First-principles data

We ran HSE06 hybrid DFT on a neutral O interstitial (O_i) in Sc4CdZnO8 in F-43m (28-atom supercell) and found that its largest displacement magnitude among host-lattice atoms is 0.751 angstrom.

When the (001) face of Sc2MoO6 in P42/mnm (13.9 Å slab) is calculated with HSE06 hybrid DFT, the ⟨dNN⟩ is 1.923 angstrom, the slab thickness between the outermost nuclei is 12.10 angstrom and the minimum interatomic distance is 1.831 angstrom.

We ran r2SCAN meta-GGA on a neutral V-on-W antisite in ZrV4W in F-43m (24-atom cell) and found that its average outward relaxation of the first-neighbor shell around the defect is 0.000 angstrom and its largest displacement magnitude among host-lattice atoms is 0.009 angstrom.

When neutral interstitial N (N_i) in Ba3In3Ga2 in P63/mmc (32-atom supercell, referenced to the pure elements) is calculated with HSE06 hybrid DFT (remark: doubtful: it includes the strain energy of another functional's geometry), the formation enthalpy is 0.20 eV.

When ZrMoO4 in I41/amd is calculated with PBEsol+U, the largest on-site spin moment is 1.885 Bohr magnetons.

When neutral interstitial H (H_i) in Au8Ag3In2 in Cmmm (26-atom supercell) is calculated with HSE06 hybrid DFT, the average DOS within approximately ±0.4 eV of the Fermi level is 0.257 states/eV per atom.

When the (100) face of Cu2SiSe3 in Cmc21 (5.7 Å slab) is calculated with r2SCAN meta-GGA, the ionization potential (IP) is 5.06 eV.

We ran HSE06 hybrid DFT on Zn at the Al position (Zn_Al) in LaYGaAl in F-43m (on 1 of 16 sublattice sites) and found that its average DOS within approximately ±0.4 eV of the Fermi level is 0.347 states/eV per atom.

When a (100) film of Pt2AgZn2 (about 7 Å thick (on the ordered crystal's own axes), with Pd for the outermost Pt) is calculated with DFT-LDA, the electron work function is 4.76 eV.

We ran N12 on an isolated sheet of ZrTi2Sn2Se10 and found that its CBM depth below vacuum is 5.13 eV.

We ran HSE06 hybrid DFT on the (110) face of TiRu3Al2 in P4/mmm (8.5 Å slab) and found that its calculated VBM–CBM gap is 0.00 eV.

We ran HSE06 hybrid DFT on a neutral Ni vacancy (V_Ni) (site 2 of 3) in Y2Ni4AuAs3 in P-4m2 (30-atom supercell, referenced to the pure elements) (remark: doubtful: it includes the strain energy of another functional's geometry) and found that its formation enthalpy is 0.85 eV.

We ran r2SCAN meta-GGA on Ir2Rh in P-3m1 and found that its lattice constant a is 2.708 angstrom, its length of lattice vector c is 6.633 angstrom, its ρ_calc is 19.21 g/cm^3, its ⟨dNN⟩ is 2.703 angstrom and its minimum interatomic distance is 2.701 angstrom.

We ran vdW-DF2 on the (100) face of BaAg4Sb2 in P42/mnm (12.7 Å slab) (remark: doubtful: it includes the strain energy of another functional's geometry) and found that its surface energy per unit area is 0.60 J/m^2.

We ran MS-PBEl on VHf2TaC4 in R-3m and found that its average DOS within approximately ±0.4 eV of the Fermi level is 0.322 states/eV per atom.

We ran GAM on the (100) surface of BaNiGa3 in I4mm (4.4 Å film) and found that its average DOS within approximately ±0.2 eV of the Fermi level is 0.916 states/eV per atom.

When Be4B (tetraberyllium boride) in P4/nmm is calculated with r2SCAN+D4, the average DOS within approximately ±0.4 eV of the Fermi level is 0.084 states/eV per atom.

When a neutral Pd vacancy in Zr4PdAg in P4/mmm (24-atom cell) is calculated with r2SCAN meta-GGA, the average outward relaxation of the first-neighbor shell around the defect is -0.046 angstrom and the largest displacement magnitude among host-lattice atoms is 0.049 angstrom.

When a slab cut parallel to the (10-10) plane of ZrTiMn4 (ca. 12 Å thick, outermost manganese exchanged for cobalt) is calculated with DFT (PBEsol) (remark: doubtful), the electron work function is 3.80 eV.

When the (11-20) face of Pd2CuIn in P3m1 (7.3 Å slab) is calculated with r2SCAN meta-GGA, the ⟨dNN⟩ is 2.565 angstrom, the slab thickness between the outermost nuclei is 6.978 angstrom and the minimum interatomic distance is 2.415 angstrom.

When the (100) face of MgLaGa2Al in I-4m2 (8.6 Å slab) is calculated with r2SCAN meta-GGA, the electron work function is 3.91 eV.

We ran r2SCAN meta-GGA on Ca substituting for Mg (site 2 of 2) in Mg2ZnWO6 in R3 (1 in 8) and found that its lattice constant a is 5.215 angstrom, its length of lattice vector c is 13.96 angstrom, its average distance from the impurity site to the 6 nearest atoms is 2.262 angstrom and its change in average atomic volume is 3.024 %.

We ran r2SCAN meta-GGA on a (11-20) film of Ni2CuIn2 (about 8 Å thick (on the ordered crystal's own axes), with Sn for the outermost In) and found that its electron work function is 4.58 eV.

When Zr12AlIn5N6 in P-62m is calculated with HSE06 hybrid DFT (remark: doubtful: it includes the strain energy of another functional's geometry), the E_f is -1.22 eV per atom.